With TASK, we obtain for an O vacancy near the interfaces of Hf<sub>0.5</sub>Zr<sub>0.5</sub>O<sub>2</sub> over SiO<sub>2</sub> on Si(001) (0.1 Å into amorphous Hf<sub>0.5</sub>Zr<sub>0.5</sub>O<sub>2</sub> from interface 2 = first SiO<sub>2</sub>/Hf<sub>0.5</sub>Zr<sub>0.5</sub>O<sub>2</sub> boundary) (remark: one site in one model; shallow levels aren't counted; the defect moves or rebonds away from this site; includes a wider rearrangement of the stack; a lower structure may be missing) a q for all E<sub>F</sub> within the Si band gap of 2 e.
With optB86b-vdW, we obtain for a bilayer of H-WSTe (S-W-Te from the bottom) sliding from AbA BcB to AbA CaC stacking (atomic planes listed from the bottom, A/B/C for anions and a/b/c for cations) (remark: not checked against measurements) an in-plane lattice constant held at the single-layer value of 3.343 Å.
Calculations on a surface Sn atom (bonded to 5 O, and to F of the adsorbate; 1.5 Å below the adsorbate-free surface's top heavy atom) beside reacted MoF6 (split into F5Mo (on O and Sn) and F (on Sn)) on bare (110)-oriented surface of rutile-structured SnO<sub>2</sub> (surface concentration Γ = 0.78 nm⁻²) with HSE06 ΔSCF on r2SCAN+rVV10 geometries (remark: its lab check passed, but had no case like this; other products may be lower; less sure, as electrons probably drifted into a level that the hole pulls down) yield a Sn 3d5/2 core-level shift with respect to the substrate line of 0.70 eV.
With DD-PBE0 on HSE06 geometries, we obtain for N on P's site next to a vacancy of P in zinc-blende InP [F-43m] (charge 0, spin 1/2, about C1 symmetry, nucleus: In with 3 P at 2.58 to 2.66 Å and 1 In at 3.24 Å, 4.24 Å from the atom with the most spin) (remark: this charge is never the stable one) a Voronoi spin population of the atom of 0.070 electrons.
Calculations on a shorted capacitor of polar (Pca21) Hf0.5Zr0.5O2 (001) between Ti-ended TiN(111) electrodes (8 cation planes thick, ordered alloy, rock-salt TiN strained to fit the film, abrupt single-domain model, polarization counted from cubic fluorite, with Mo in place of the metal of the electrode's first plane at its top interface, polarized away from the top interface) with RPBE on r2SCAN+rVV10 geometries (remark: the same calculation in HSE06 missed its lab check; the film became distorted at an interface) yield an n-type SBH (polarization away from the interface) of 1.22 eV, an electron barrier height for polarization directed toward the interface of 0.33 eV, a depth of the valence-band maximum below the electrode Fermi level (P away from the interface) of 2.90 eV and a hole barrier height for polarization directed toward the interface of 3.79 eV.
With transition-state theory with Eckart tunneling on r2SCAN-D4//ωB97X-D3(BJ), we obtain for the abstraction reaction Sn(CH<sub>3</sub>)<sub>4</sub> + H → Sn(CH<sub>2</sub>)(CH<sub>3</sub>)<sub>3</sub> + H<sub>2</sub> in the gas phase a log10 k at 100 °C (high-pressure limit, k in cm³ molecule⁻¹ s⁻¹) of -11.4, a log10 k at 200 °C (high-pressure limit, k in cm³ molecule⁻¹ s⁻¹) of -11.1, a log10 k at 300 °C (high-pressure limit, k in cm³ molecule⁻¹ s⁻¹) of -10.9 and a log10 k at 400 °C (high-pressure limit, k in cm³ molecule⁻¹ s⁻¹) of -10.7.
Calculations on a dangling bond on a Si atom bonded to three O, with H added, near the interface of SiO<sub>2</sub> on Si(110) in model no. 2 (3.5 Å into the a-SiO<sub>2</sub> from interface 1) with r²SCAN (remark: one site in one model; a lower structure may be missing; the same calculation in HSE06 missed its lab check) yield a H binding energy, E<sub>F</sub> at the top of the Si valence band, reference interstitial H 4.1 Å into amorphous SiO<sub>2</sub>, positive when bound of 2.43 eV, an E<sub>B</sub> for H relative to H_i 4.1 Å into a-SiO<sub>2</sub> (E<sub>F</sub> at Si midgap, E<sub>B</sub> > 0 bound) of 3.18 eV and a binding energy of H relative to an interstitial H 4.1 Å into the amorphous SiO<sub>2</sub>, E<sub>F</sub> at the conduction-band minimum of Si (positive = bound) of 3.41 eV.
Calculations on CF<sub>3</sub>C(O)O on Rh(100) with r2SCAN+rVV10//rev-vdW-DF2 (remark: the same calculation in rev-vdW-DF2 missed its lab check) yield a formation energy ΔE<sub>f</sub> with respect to gaseous H<sub>2</sub>O, CH<sub>4</sub>, HF and H<sub>2</sub> of 3.77 eV.
With LDA, we obtain for Pca2₁ HfO<sub>2</sub> with Sc on 3.12% and V on 3.12% of the cation sites (zero external stress, one Hf<sub>30</sub>ScVO<sub>64</sub> SQS supercell, one domain, index 1 for the long axis and 3 for the polar axis, pointing along P relative to fluorite) (remark: not checked against measurements) an e<sub>33</sub> of -2.22 C m⁻², an e<sub>31</sub> of -2.83 C m⁻², an e<sub>32</sub> of -2.30 C m⁻², an e<sub>15</sub> of -0.47 C m⁻² and an e<sub>24</sub> of 0.46 C m⁻².
With r2SCAN+rVV10, we obtain for a shorted capacitor of polar (Pca21) Hf0.5Zr0.5O2 (001) between RuAl(110) electrodes (8 cation planes thick, ordered alloy, CsCl-type RuAl strained to fit the film, abrupt single-domain model, polarization counted from cubic fluorite, with 1/2 F added for each outermost cation at its top interface, polarized away from the top interface, planes counted from the interface that the polarization points away from) (remark: not checked against measurements) an out-of-plane polar shift between the cation and anion sublattices at cation layer 2 of 0.28 Å, an out-of-plane polar shift between the cation and anion sublattices at cation layer 3 of 0.30 Å, an out-of-plane polar shift between the cation and anion sublattices at cation layer 4 of 0.30 Å, an out-of-plane polar shift between the cation and anion sublattices at cation layer 5 of 0.30 Å, an out-of-plane polar shift between the cation and anion sublattices at cation layer 6 of 0.30 Å and an out-of-plane polar shift between the cation and anion sublattices at cation layer 7 of 0.31 Å.
With LAK on r2SCAN geometries, we obtain for a Ga atom (bonded to 4 O; 3.71 Å from the defect) at interstitial H (charge -1; as H on metal; nearest metals Ga at 1.6 Å, In at 2.3 Å, In at 2.9 Å, In at 3.5 Å and In at 3.6 Å) in non-crystalline In-Ga oxide of metal composition In:Ga = 2:1 (remark: such values missed their lab check; a learned potential made the glass; usually not the lowest form at this charge; includes a lasting rearrangement of the glass) a gallium-71 quadrupolar coupling C_Q of 22.0 MHz.
With r²SCAN, we obtain for Si substituting for Al at the coincidence interface of NiAl(110) with N-terminated wurtzite AlN(000-1) (substitutional at the most loosely packed Al site, 0.93 nm² per solute, 8:11 supercell matching, rotation 12.4°, in-plane strain in AlN of 3.7% and -2.7%) (remark: not checked against measurements; an idealized interface, with no sites tried inside the AlN) a bulk-to-segregation-site energy difference for the solute, substitutional in bulk NiAl as reference (negative = exothermic segregation) of 0.25 eV.
With r²SCAN, we obtain for an O atom (bonded to 3 In and 1 Ga at 2.10 to 2.28 Å) in amorphous In-Ga oxide (In:Ga = 1:2) (defect-free, quenched sample 4) (remark: such values missed their lab check; a learned potential made the glass) a ¹⁷O quadrupolar coupling constant C_Q of 3.65 MHz and a quadrupole asymmetry parameter η of 0.61.
With r2SCAN-D4/SMD//B3LYP-D4, we obtain for the aqueous oxidation of the Si-Sb bond of SiH2(OH)-SbH2 (a cluster model of antimony-doped silicon) by peracetic acid (3 additional explicit water molecules, 1 M etchant, stepwise oxidation) (remark: this method missed its lab check; in ωB97M-V/SMD it lies below a neighboring minimum, so is no barrier from that side) a Gibbs energy of activation for TS1 measured from the separated reactants (Si-O formation and H transfer, 25 °C) of 61.4 kJ mol⁻¹.
Calculations on an O atom (bonded to 3 In and 1 Zn; 3.60 Å from the defect) at an O vacancy (charge +2; the missing O was bonded to 2 In, 1 Ga and 1 Zn; nearest metals In at 2.1 Å, Zn at 2.3 Å, Ga at 2.5 Å, In at 2.7 Å and In at 3.4 Å) in amorphous indium gallium zinc oxide with an atomic ratio of In:Ga:Zn = 4:2:3 with r²SCAN (remark: not checked against measurements; a learned potential made the glass; without the cell's charged background, about 0.2 eV higher per unit of positive charge; with the core hole its sign may differ) yield an O 1s binding energy shift in the initial-state approximation, relative to the O mean in the pristine film of 0.56 eV and an initial-state O 1s core-level binding energy shift relative to the same atom in the defect-free structure of 0.14 eV.
Calculations on gaseous Fe(acac)3 (name: tris(acetylacetonato)iron) with G0W0@ωB97X-D3(BJ)//ωB97X-D3(BJ) (remark: not checked against measurements) yield an ionisation energy of occupied level 19, counted from the highest, degenerate levels grouped of 14.0 eV, an ionisation energy of occupied level 20, counted from the highest, degenerate levels grouped of 14.2 eV, an ionisation energy of occupied level 21, counted from the highest, degenerate levels grouped of 14.3 eV, an ionisation energy of occupied level 22, counted from the highest, degenerate levels grouped of 14.6 eV, an ionisation energy of occupied level 23, counted from the highest, degenerate levels grouped of 14.6 eV and an ionisation energy of occupied level 24, counted from the highest, degenerate levels grouped of 14.7 eV.
Calculations on the reaction OH* + tBuOH → OtBu* + H2O (surface group's replacement) on (101)-oriented alpha-cristobalite SiO<sub>2</sub> with a silanol number of 4.9 OH/nm2 (all single silanols) (slab area 1.63 nm² per cell) with transition-state theory on HSE06-D3(BJ)//r2SCAN+rVV10 with a CCSD(T) cluster correction (remark: not checked against measurements) yield a log10 of the first-order rate constant in s⁻¹ for barrier crossing from the adsorbed state at 100 °C of -8.9, a log10 of the first-order rate constant in s⁻¹ for barrier crossing from the adsorbed state at 200 °C of -4.3, a log10 of the first-order rate constant in s⁻¹ for barrier crossing from the adsorbed state at 300 °C of -1.4 and a log10 of the first-order rate constant in s⁻¹ for barrier crossing from the adsorbed state at 400 °C of 0.7.
With r²SCAN, we obtain for In at the bcc Mo Σ11 (113)[1-10] symmetric tilt boundary (solute on the Mo site 2.3 Å away from the interface plane, boundary area of 0.99 nm² per solute atom) (remark: this method missed its lab check) an E<sub>seg</sub> relative to a substitutional site in bulk Mo (negative if bound) of -0.43 eV.
With harmonic transition-state theory on rev-vdW-DF2, we obtain for the bond-breaking step N<sub>2</sub>O* → N<sub>2</sub>* + oxygen adatom on ruthenium (0001) with a preadsorbed CH<sub>2</sub>CHCHCH<sub>2</sub> density of 2.0 nm⁻² (cell cross-section 1.02 nm^2) (remark: this method missed its lab check on clean surfaces' barriers) a log10 of the forward rate coefficient in s⁻¹ at 200 °C of 11.7, a log10 of the forward rate coefficient in s⁻¹ at 300 °C of 12.0, a log10 of the forward rate coefficient in s⁻¹ at 400 °C of 12.2, a log10 of the site-normalized backward rate constant in s⁻¹ at unit coverages, 300 °C of -12.0 and a common logarithm of the reaction probability per surface collision from the gas phase at 300 °C, layer blocking not included of 0.0.
With rev-vdW-DF2, we obtain for AlCl3 on acac-precovered (2.2 nm⁻²) Al-terminated θ-CuAl2(001) (1.83 nm² cell, acac: acetylacetonate) (remark: this method missed its lab check on clean surfaces; the surface itself rearranges; the layer rearranges into a lower form than its reference) a ΔE<sub>ads</sub> (negative for stable adsorption) of -1.82 eV.
With HISS, we obtain for the V<sub>Ga</sub>-F<sub>i</sub> associate in wurtzite GaN (M<sub>tot</sub> = 0 μ_B at q = -2, M<sub>tot</sub> = 1 μ_B at q = -3) (remark: a lower electronic state was found; one charge is never the lowest (negative U); one vibration describes it poorly; from an extrapolated curve; such values missed their lab check) a Huang–Rhys factor S for relaxation in charge state -3 from the geometry of charge state -2 of 140.
Calculations on the SiH<sub>3</sub>CH<sub>3</sub> adsorbate on a C54-type TiSi<sub>2</sub>(111) slab with Si termination and 1.7 preadsorbed C<sub>6</sub>H<sub>6</sub> per nm² (cell cross-section 1.82 nm^2) with rev-vdW-DF2 (remark: an adsorbed state may be short-lived) yield a d<sub>min</sub>(Si–Ti), adsorbate Si to surface Ti of 2.78 Å, a shortest Si-Si bond length at the adsorbate/surface interface of 2.83 Å, a d<sub>min</sub>(H–Si), adsorbate H to surface Si of 1.77 Å, a d<sub>min</sub>(H–Ti), adsorbate H to surface Ti of 1.85 Å, a d(C–H) in the adsorbate of 1.10 Å and a d(C–Si) in the adsorbate of 1.90 Å.
With DD-PBE0 on HSE06 geometries, we obtain for the S<sub>C</sub>-Ti<sub>Si</sub> associate in 4H-CSi (4H polytype, charge +1, spin 1/2, on the quasi-cubic site of C and the quasi-cubic site of Si, about Cs symmetry, nucleus: C with 3 Si at 1.83 to 1.87 Å and 1 Ti at 1.97 Å, 1.97 Å from the atom with the most spin) (remark: not fully relaxed) an isotropic ¹³C hyperfine coupling constant of -8.29 MHz, an anisotropic ¹³C HFC A<sub>aniso</sub> (A∥ = A<sub>iso</sub> + 2A_aniso) of 0.72 MHz and a Voronoi spin population of the atom of -0.009 electrons.
Calculations on rhenium in place of an nickel atom in amorphous Ni<sub>60</sub>Nb<sub>40</sub> (unweighted average over sites) with RPBE on r2SCAN geometries (remark: the same calculation in r2SCAN missed its lab check; a learned potential made the glass; only 2 sites gave a value; sites were chosen for an easy hop of the host's atom) yield an E<sub>a</sub>(vacancy hop) − E<sub>a</sub>(Ni self-hop), from barrier difference minus vacancy binding of -0.06 eV.